With rev-vdW-DF2, we obtain for the reaction Ru(C2H5)Cp(CO)2* → Ru(C2H5)Cp(CO)* + CO* on Ru(0001) precovered with 1.9 (Cp) per nm² (lateral cell area: 1.59 nm²) a Ru–C distance in the transition state, breaking bond of 2.43 Å, an imaginary frequency of the transition state (magnitude, rigid slab) of 59 cm-1, a q_Bader(ads) at the TS of -0.88 e and a ZPE difference between transition state and initial state of -0.03 eV.